Formula; Symmetry; System; Method; Remark; Substitutional energy [eV]
Zn₃V₂O₈; Cmce; Te-on-vanadium substitution (Te(V)), 1 in 4; hybrid DFT (HSE06); doubtful; 6.9
NaLaTl₂I₆; R3; Li-on-Na substitution (Li(Na)), 1 in 4; DFT-PBEsol; -; 0.2
ordered In₀.₅Al₀.₅O; R3̄m; Ge-on-Al substitution (Ge(Al)), 1 in 7; DFT-PBEsol; doubtful: two programs disagree under PBEsol; 3.8
Mg₁₂RhIn₃; P4/mmm; Pb-on-In substitution (Pb(In)) (site 2 of 2), 1 in 6; LAK; doubtful: it includes the strain energy of another functional's geometry; 0.4
ilmenite-type ZnGeO₃; -; Mn-on-Zn substitution (Mn(Zn)), 1 in 8; r²SCAN+rVV10; -; -0.6
MgIn₂Bi; P4/mmm; Tl-on-In substitution (Tl(In)), 1 in 16; DFT-PBEsol; doubtful; 0.0
ordered In₀.₁₂₅Al₀.₈₇₅N; Pm; C-on-N substitution (C(N)) (site 2 of 8), 1 in 16; DFT (r2SCAN); -; 4.6
V2CrS6; P-1; In substituting for Cr, 1 in 4; PET-OMat-S (machine-learned potential); doubtful: it includes the strain energy of another functional's geometry; 1.9
In₅Ga₂P₇; P1; Pb-on-In substitution (Pb(In)) (site 3 of 5), 1 in 10; mBEEF; doubtful: it includes the strain energy of another functional's geometry; 1.7
BaMg₅Au₂; Immm; In-on-Mg substitution (In(Mg)) (2-fold site), 1 in 20; DFT-PBEsol; -; -0.2
Hf₄C₃O; Cmmm; Si-on-C substitution (Si(C)) (site 1 of 2), 1 in 12; hybrid DFT (HSE06); -; 4.4
ordered Hf₀.₅ZrTi₀.₅N; Amm2; S-on-N substitution (S(N)) (next to 2 Hf, 2 Ti and 2 Zr), 1 in 8; MACE-MPA-0 (machine-learned potential); -; 1.2